{"compound": "otherwise hydrogen-terminated Si(110) surface", "system": "reaction SiH3Cl(g) → SiH3* + Cl* (dissociative adsorption) at two top atoms that surface each other across a trough (bare Si and bare Si), 1.25 nm² cell", "method": "r2SCAN+rVV10", "remark": "not checked against measurements", "ΔE_ads before reaction (negative if bound) [eV]": -0.24, "energy of the product relative to the separated reactants [eV]": -2.34}
{"compound": "MoP", "space_group": "P-6m2", "system": "free-standing 1.11 nm thick (0001) film, 7 atomic layers, both faces Mo-terminated, 300 K, current along [11-20]", "method": "PBEsol on rescaled r2SCAN geometries", "remark": "not checked against measurements", "ballistic conductance divided by width (Gb/W) [G₀/nm]": 9.73, "ballistic conductance per unit cross-sectional area [×10¹⁵ S/m²]": 0.682, "ballistic conductance per area normalized to the bulk value": 1.09, "conductivity relative to bulk at the same constant relaxation time": 0.564}
{"compound": "gas-phase reaction TaEt5 + NH3 → TaEt4(NH2) + C2H6", "method": "ωB97M(2)//PBE0-D3(BJ)", "remark": "not checked against measurements; the barrier from the reactants' complex may be much higher", "one-step activation enthalpy at 298 K relative to the separated reactants [kJ mol⁻¹]": 42.0}
{"compound": "near-interface oxygen vacancy in the Al2O3/Ga-terminated GaAs(001) stack", "system": "0.1 Å into the amorphous Al2O3 from interface 1, the upper cation-terminated (001) face of GaAs against Al2O3, total charge +1, reaction: H in the O vacancy → the vacancy + H on a nearby anion", "method": "r2SCAN + transition-state theory with a kT/h prefactor", "remark": "one path at one site in one model; not checked against measurements", "lg(kf/s⁻¹), ZPE-corrected, at 125 °C": -4.4, "lg(kf/s⁻¹), ZPE-corrected, at 400 °C": 2.9}
{"compound": "reaction [InCl2(OH)(H2O)3] (octahedral, singlet) → [InCl2(OH)(H2O)2] (trigonal bipyramidal, singlet) in water", "system": "balanced by liquid water", "method": "PBE0-D3(BJ)/SMD//B3LYP-D4 with no outer waters", "remark": "not checked against measurements", "ΔG⦵ at 25 °C [kJ mol⁻¹]": -5.8}
{"compound": "iridium (Ir)", "space_group": "Fm-3m", "method": "PBEsol", "atomization energy per atom [eV per atom]": 8.38, "expt.": "Ir (fcc, Fm-3m): cohesive energy = 165 kcal/mol, or 7.16 eV per atom (latent heat of sublimation)"}
{"compound": "near-interfacial H_i defect in an a-Al2O3/a-InGa3Zn2O8 stack", "system": "1.3 Å into the amorphous InGa3Zn2O8 from interface 2, bonded to 1 O at charge +1, bonded to 1 Ga + 1 In at charge -1", "method": "HSE06", "remark": "one site in one model; one charge is only metastable; the glass itself may hold the carrier; not converged with the cell's size; its depth differs with its charge; this method missed its lab check; includes rebonding", "total mass-weighted displacement, +1/-1 [amu^½ Å]": 16.5}
{"compound": "otherwise H-passivated (11-20) surface of 4H-SiC", "system": "band of the antisymmetric deformation of SiH3 bonded to C (the higher in wavenumber of 2 such; one mode per cell) at the reacting site after the step SiH4(g) → SiH3* + H* (at two bonded surface atoms (bare Si and bare C)), 1.1 nm² cell", "method": "r2SCAN+rVV10", "remark": "the product may have lower forms", "harm. freq. [1/cm]": 996, "harmonic wavenumber after deuteration (H → D) [1/cm]": 709}
{"compound": "α-cristobalite SiO2(101) surface with 4.9 single silanols/nm²", "system": "etch step (*O)3SiF + SF4(g) → (*O)2SiF2 + *OSF3 (SF4 breaking the Si-O back bond), 1.63 nm² cell", "method": "transition-state theory on r2SCAN+rVV10", "remark": "this method missed its lab check on barriers", "log₁₀ of the barrier-crossing rate (s⁻¹ per free site) from the gas phase at 25 °C and 1 Torr": -12.0, "log₁₀ of the barrier-crossing rate (s⁻¹ per free site) from the gas phase at 250 °C and 1 Torr": -6.7, "log₁₀ of the barrier-crossing rate (s⁻¹ per free site) from the gas phase at 600 °C and 1 Torr": -3.6, "log10 k (k in s⁻¹, reaction from the adsorbed state, 25 °C)": -9.8, "log10 k (k in s⁻¹, reaction from the adsorbed state, 250 °C)": -0.6, "log10 k (k in s⁻¹, reaction from the adsorbed state, 600 °C)": 4.3}
{"compound": "In-Ga-Zn oxide (amorphous, 5:1:6 metal atomic ratio)", "system": "In atom (bonded to 6 O; 3.91 Å from the defect) at interstitial H (charge +1; as a hydroxyl; nearest metals Zn at 2.6 Å, Zn at 2.6 Å, In at 2.6 Å, Zn at 2.8 Å and Zn at 2.8 Å)", "method": "LAK on r2SCAN geometries", "remark": "such values missed their lab check, which had only other elements; a learned potential made the glass; includes a lasting rearrangement of the glass", "indium-115 quadrupolar coupling C_Q [MHz]": -211}
{"compound": "SH⁻ + WF5 fragmentation channel in DEA to gaseous WF5(SH)", "method": "PBE0-D3(BJ)//ωB97X-D3(BJ)", "remark": "not checked against measurements", "0 K thermochemical threshold energy [eV]": 0.18}
{"compound": "In-Ga-Zn oxide (amorphous, 4:2:3 metal atomic ratio)", "system": "O atom (bonded to 2 In and 1 Zn; 3.38 Å from the defect) at an O vacancy holding one H (charge -1; as H on metal; the missing O was bonded to 3 In; nearest metals In at 1.4 Å, In at 2.1 Å, In at 2.3 Å, Zn at 2.9 Å and Zn at 3.3 Å)", "method": "r2SCAN", "remark": "not checked against measurements; a learned potential made the glass; it may ionize in a larger cell; metals trap two of the electrons, and in HSE06 such forms are almost never as stable as charge +1; without the cell's charged background, about 0.2 eV higher per unit of positive charge; with the core hole its sign may differ", "initial-state O 1s core-level binding energy shift relative to the O average in the defect-free film [eV]": -0.34, "initial-state O 1s core-level binding energy shift relative to the same atom in the defect-free structure [eV]": 0.00}
{"compound": "AlN (0001) face with adsorbed fluorine (F/top-layer Al atomic ratio = 0.75)", "system": "Cl atom (bonded to Al of the surface; accepting an H bond from F) of reacted HCl (split into Cl (on Al) and H (on F)), coverage 1.00 per nm²", "method": "r2SCAN+rVV10", "remark": "the slab has an unscreened polarization field; other products may be lower", "adsorbate–surface Cl–Al bond length [Å]": 2.21, "H-to-acceptor distance in the hydrogen bond received from fluorine [Å]": 1.67, "height h above the top non-H atom of the adsorbate-free slab [Å]": 0.5}
{"compound": "anatase TiO2 with 4 Sn for Ti in 8 formula units", "system": "one quasi-random cell, stress-free, space group P2221, the ideal anatase cell's axes a ≤ b, single domain at 0 K and fixed strain", "method": "r2SCAN+rVV10 with PBEsol's Born charges and ε∞", "remark": "this method missed its lab check", "minimum principal static relative permittivity": 14.2, "second-largest eigenvalue of the total (electronic + ionic) dielectric tensor": 52.3, "max. principal static k-value": 74.9}
{"compound": "gallium mononitride (GaN)", "system": "pair made of a Ge-on-Ga substitution and a H interstitial defect, charge 0, Cs symmetry, local vibrational mode: the highest of 3, mainly a stretch of Ge-H", "method": "PBEsol at r2SCAN's lattice", "harm. freq. [1/cm]": 1647}
{"compound": "wurtzite Al0.67Sc0.33N with La on 16.7% of the cation sites", "system": "(0001) film at +2% biaxial strain, one quasi-random Al24Sc16La8N48 cell, uniform polarization reversal through the layered hexagonal structure", "method": "r2SCAN+rVV10", "remark": "this method missed its lab check; real films switch at far lower fields", "forward-switching intrinsic Ec, from the steepest gradient of the energy–polarization path [MV/cm]": 18.6, "intrinsic coercive field from the maximum slope of the switching path, backward [MV/cm]": 20.5}
{"compound": "isolated slab with 8 metal-atom layers built from bulk ferroelectric Pca21 Hf0.5Zr0.5O2 in the (110) orientation", "system": "polar axis c, Hf and Zr in alternate planes, at +3% biaxial strain, bare", "method": "one-shot HSE06 on r2SCAN+rVV10 orbitals and geometries", "remark": "not checked against measurements", "specific surface energy (mean of both faces, relative to the equally strained crystal) [J/m^2]": 1.45, "total energy referenced to the zero-strain bulk monoclinic phase (space group P21/c) [meV per cation]": 582.7, "energy of the equally strained parent crystal relative to the unstrained bulk monoclinic (P21/c) phase [meV per cation]": 141.5}
{"compound": "gaseous ZrCl(NH2)⁺", "system": "doublet, cation of: amidochlorozirconium", "method": "ωB97X-D3(BJ)", "Hirshfeld charge of the zirconium atom [e]": 1.07, "Hirshfeld charge of the chlorine atom [e]": -0.07, "Hirshfeld group charge q(NH2) of the amido ligand [e]": 0.00, "integrated spin density on the Zr atom (Hirshfeld partitioning)": 0.98, "integrated spin density on the Cl atom (Hirshfeld partitioning)": 0.02, "spin population of the amido fragment from Hirshfeld analysis": 0.00}
{"compound": "amorphous In-Ga oxide (In:Ga = 2:1)", "system": "O atom (bonded to 2 In and 1 Ga; 2.92 Å from the defect) at an O vacancy holding one H (charge -1; as H on metal; the missing O was bonded to 3 In and 1 Ga; nearest metals In at 1.7 Å, Ga at 2.2 Å, In at 2.2 Å, Ga at 2.5 Å and Ga at 3.5 Å)", "method": "r2SCAN", "remark": "such values missed their lab check; a learned potential made the glass; metals trap two of the electrons, and in HSE06 such forms are almost never as stable as charge +1", "¹⁷O quadrupole coupling C_Q (eQV_zz/h) [MHz]": 3.51, "asymmetry parameter of the nuclear quadrupole interaction": 0.79}
{"compound": "gas-phase reaction e + SnH2(NH3) → NH3⁺ + SnH2 + 2e", "method": "PBE0-D3(BJ)//ωB97X-D3(BJ)", "remark": "not checked against measurements", "0 K thermochemical threshold energy [eV]": 10.86}
{"compound": "low-density non-crystalline InGaZnO4 (mass density 5.53 g/cm³)", "system": "Ga atom (bonded to 4 O; 3.46 Å from the defect) at an O vacancy holding one H (charge +1; as H on metal; the missing O was bonded to 2 In and 1 Zn; nearest metals In at 1.9 Å, In at 2.0 Å, In at 3.2 Å, Zn at 3.4 Å and In at 3.4 Å)", "method": "r2SCAN", "remark": "such values missed their lab check; a learned potential made the glass; includes a lasting rearrangement of the glass", "gallium-71 quadrupolar coupling C_Q [MHz]": -15.3, "asymmetry parameter of the nuclear quadrupole interaction": 0.49}
{"compound": "the reaction Mo(N(CH3)2)3* → Mo(N(CH3)2)2* + N(CH3)2* on Mo(111)", "method": "rev-vdW-DF2", "remark": "this method puts whole depositions too far uphill", "reaction energy relative to isolated adsorbed species, without coadsorbate interactions [eV]": -0.51}
{"compound": "HfO2:Ba (Pca2₁, 3.12% cation-site substitution, 1.56% of O sites vacant for charge balance)", "system": "(001) film at -1% biaxial strain, one quasi-random Hf31BaO63 cell, uniform polarization reversal with the polar and spacer layers swapping roles", "method": "HSE06 on r2SCAN+rVV10 geometries", "remark": "not checked against measurements", "activation barrier for ferroelectric switching [meV per formula unit]": 86.6}
{"compound": "SnO2 (rutile) (201)[010] STGB", "method": "r2SCAN", "remark": "not checked against measurements; may depend on the cell's size", "ideal work of separation referenced to relaxed pristine surfaces [J/m^2]": 1.60}